r2SCAN predicts that Hf1 P1 (R3m, no. 160) has a ⟨q_Bader⟩(Hf) of 1.73 e and a ⟨q_Bader⟩(P) of -1.73 e. r²SCAN+U+rVV10 gives Cr1 F3 In1 (P-1, no. 2) a ⟨q_Bader⟩(In) of 0.78 e, a ⟨q_Bader⟩(Cr) of 1.58 e and a ⟨q_Bader⟩(F) of -0.79 e.